Calculated properties

Compound, System, Functional, min. Ti-O bond distance [Å], d_max(Ti–O) [Å], Ti–O(ads) bond length [Å]
"chlorinated rutile TiO2(110), with 2.6 terminal Cl and 2.6 bridging Cl per nm²", "surface Ti atom (bonded to 5 O, and to O of the adsorbate; 2.5 Å below the adsorbate-free surface's top heavy atom) beside intact adsorbed HCOOH, coverage = 0.87/nm2", r²SCAN+rVV10, 1.92, 1.99, 2.05